Simulation summary

## monoclinic Ca2VN3 in C2/c
HSEsol results
lowest q = 0 optical phonon frequency ν_opt (minus sign if imaginary): -273.7 cm^-1

## Ca2Rh in Fm-3m
PET-OMAD-S (machine-learned potential) results
lowest q = 0 optical phonon frequency ν_opt (minus sign if imaginary): 133.9 cm^-1

## orthorhombic Ni5As in Cmmm
DFT (PBEsol) results
lowest q = 0 optical phonon frequency ν_opt (minus sign if imaginary): 142.9 cm^-1

## orthorhombic Hf2AlSiGe in Imm2
DFT (r2SCAN) results
lowest q = 0 optical phonon frequency ν_opt (minus sign if imaginary): 76.34 cm^-1

## rhombohedral Ca2BiSbO6 in R-3, cell parameters taken from Ba2BiSbO6
DFT (PBEsol) results
lowest q = 0 optical phonon frequency ν_opt (minus sign if imaginary): 84.49 cm^-1

## AuGaTe2 in I-42d, +2.4% uniaxial strain along [110]
DFT (r2SCAN) results
lowest q = 0 optical phonon frequency ν_opt (minus sign if imaginary): 16.66 cm^-1

## ZrNbSb in I4/mmm
PET-MAD-S 1.6 (machine-learned potential) results
lowest q = 0 optical phonon frequency ν_opt (minus sign if imaginary): 80.17 cm^-1

## monoclinic AgSbS in C2/m, at 4.5 gigapascals
DFT (PBEsol) results
lowest q = 0 optical phonon frequency ν_opt (minus sign if imaginary): 46.89 cm^-1

## BeZnGe2As4 in I-4, +2.25% shear strain between [100] and [001]
hybrid DFT (HSE06) results
lowest q = 0 optical phonon frequency ν_opt (minus sign if imaginary): 90.32 cm^-1

## orthorhombic TaPt2 in Cmcm, +4.5% [001]/[100] shear strain
DFT (r2SCAN) results
lowest q = 0 optical phonon frequency ν_opt (minus sign if imaginary): 50.21 cm^-1

## ZnAg3 in Pm-3m
rVV10 results
lowest q = 0 optical phonon frequency ν_opt (minus sign if imaginary): 93.30 cm^-1

## rhombohedral ZnCrF6 in R-3
LDA+U results
remark: doubtful: it relaxed to a cell whose proportions differ from the given one's by over 8%
lowest q = 0 optical phonon frequency ν_opt (minus sign if imaginary): 150.2 cm^-1